Task: estimate the r2SCAN result for AlGeS in R3̄m.
Answer: net magnetization 0.0 Bohr magnetons per atom

Q: What does r2SCAN give for Hf2Zr in Pmmm?
A: The net magnetization is 0.0 Bohr magnetons per atom.

Q: What does r²SCAN+U+rVV10 give for CrF₂O in C2/c?
A: The net magnetization is 0.5 Bohr magnetons per atom.

Q: What does r2SCAN give for CdNa₃O₅P in Pna2₁?
A: The net magnetization is 0.0 Bohr magnetons per atom.

Task: estimate the r2SCAN result for Rb₂PbO₃ (rubidium lead oxide) in Pnma.
Answer: net magnetization 0.0 Bohr magnetons per atom

Q: What does r²SCAN+rVV10 give for Na₂AlF₅ (sodium aluminum fluoride) in P4/mmm?
A: The net magnetization is 0.0 Bohr magnetons per atom.

Task: estimate the r²SCAN+U result for MnV₂O₅ (manganese vanadium oxide) in Cmcm.
Answer: net magnetization 0.0 Bohr magnetons per atom

Q: What does r²SCAN+D4 give for As2O3 in R3m?
A: The net magnetization is 0.0 Bohr magnetons per atom.

Task: estimate the HSEsol result for CsAlSn₂Te₆ (cesium aluminum tin telluride) in P1.
Answer: net magnetization 0.0 Bohr magnetons per atom

Task: estimate the r²SCAN+rVV10 result for the Cs-Cd-Bi compound Cs₄CdBi₂ in R3̄m.
Answer: net magnetization 0.0 Bohr magnetons per atom

Task: estimate the HSEsol result for Br₂NbS₂ in C2/m.
Answer: net magnetization 0.0 Bohr magnetons per atom

Q: What does HSE06+D3 give for ZnBrCl in Cmc21?
A: The net magnetization is 0.0 Bohr magnetons per atom.

Q: What does r2SCAN give for CaCO3 in P41?
A: The net magnetization is 0.0 Bohr magnetons per atom.

Task: estimate the r²SCAN+rVV10 result for STe₂Zn₃ in I4̄m2.
Answer: net magnetization 0.0 Bohr magnetons per atom

Task: estimate the r2SCAN result for wurtzite BrLi.
Answer: net magnetization 0.0 Bohr magnetons per atom

Q: What does r2SCAN give for Pb2CrOsO6 in R-3?
A: The net magnetization is 0.0 Bohr magnetons per atom.

Task: estimate the r²SCAN+rVV10 result for RbPd₃S₂ (rubidium palladium sulfide) in C2/m.
Answer: net magnetization 0.0 Bohr magnetons per atom

Q: What does PBE give for the Lu-W-Ru compound Lu₂WRu₃ in P3̄m1?
A: The net magnetization is 0.0 Bohr magnetons per atom.

Q: What does r²SCAN+U give for LiMgFeF6 in P42nm (remark: the magnetic order is undecided)?
A: The net magnetization is 0.6 Bohr magnetons per atom.

Task: estimate the r2SCAN result for LaAuAs₂ (lanthanum gold arsenide) in Amm2.
Answer: net magnetization 0.0 Bohr magnetons per atom

Q: What does r²SCAN+rVV10 give for Mn₄P₂S in R3̄m?
A: The net magnetization is 0.0 Bohr magnetons per atom.

Q: What does r2SCAN give for Mg₃CrN₄ (magnesium chromium nitride) in Pnma?
A: The net magnetization is 0.0 Bohr magnetons per atom.

Task: estimate the r²SCAN+rVV10 result for Ac₂Ba₂RaSSb₂Se₂ in R3m.
Answer: net magnetization 0.0 Bohr magnetons per atom

Task: estimate the r2SCAN result for Co₃NbN₄ (cobalt niobium nitride) in P4̄3m.
Answer: net magnetization 0.3 Bohr magnetons per atom